DFT results

ordered ZnS0.75Te0.25 (Cm, #8), -1% biaxial strain in the (001) plane / Stillinger-Weber (force field) / elastic strain energy 1.894 meV per atom / average in-plane stress (σ_xx + σ_yy)/2 (tensile > 0) -1.354 GPa
MgCd2ZnS4 (P3m1), +1.5% biaxial strain in the (0001) plane, other dimensions held / PET-OMAD-S (machine-learned potential) / elastic strain energy 4.234 meV per atom / average in-plane stress (σ_xx + σ_yy)/2 (tensile > 0) 1.933 GPa
rutile GeO2 (P42/mnm), -1% biaxial strain in the (001) plane / PET-MAD-S 1.6 (machine-learned potential) / elastic strain energy 2.309 meV per atom / average in-plane stress (σ_xx + σ_yy)/2 (tensile > 0) -4.062 GPa
Ga3P2Sb (I-4m2, #119), -1.5% biaxial strain in the (110) plane / GGA-PBE / elastic strain energy 3.802 meV per atom / average in-plane stress (σ_xx + σ_yy)/2 (tensile > 0) -1.738 GPa
Ba2TiSnO6 (P4/mmm, #123), +1.5% biaxial strain in the (001) plane / rigid-ion Morse (force field) / elastic strain energy 4.573 meV per atom / average in-plane stress (σ_xx + σ_yy)/2 (tensile > 0) 3.547 GPa
MnCoAs (P4/nmm), -1% biaxial strain in the (001) plane / MACE-MPA-0 (machine-learned potential) / elastic strain energy 1.522 meV per atom / average in-plane stress (σ_xx + σ_yy)/2 (tensile > 0) -1.783 GPa
TaMoSe4 (Pmmn, #59), -1.5% biaxial strain in the (010) plane / PBE+D3(BJ) / elastic strain energy 6.013 meV per atom / average in-plane stress (σ_xx + σ_yy)/2 (tensile > 0) -3.176 GPa
ordered CsCl0.5Br0.5 (C2/m, #12), +1.6% biaxial strain in the (001) plane, other dimensions held / PET-OMat-S (machine-learned potential) / elastic strain energy 1.958 meV per atom / average in-plane stress (σ_xx + σ_yy)/2 (tensile > 0) 0.386 GPa
ferruccite (NaBF4) (Cmcm), +1% biaxial strain in the (100) plane / RPBE / elastic strain energy 0.407 meV per atom / average in-plane stress (σ_xx + σ_yy)/2 (tensile > 0) 0.458 GPa
Ga5As4Sb (Imm2), +0.5% biaxial strain in the (010) plane / CHGNet 0.3.0 (machine-learned potential) / elastic strain energy 0.154 meV per atom / average in-plane stress (σ_xx + σ_yy)/2 (tensile > 0) 0.196 GPa
HgCd7S6Te2 (P3m1, #156), +1% biaxial strain in the (0001) plane / Stillinger-Weber (force field) / elastic strain energy 1.860 meV per atom / average in-plane stress (σ_xx + σ_yy)/2 (tensile > 0) 1.088 GPa
gamma''-FeN, +1% biaxial strain in the (001) plane / PET-OMat-S (machine-learned potential) / elastic strain energy 0.780 meV per atom / average in-plane stress (σ_xx + σ_yy)/2 (tensile > 0) 1.619 GPa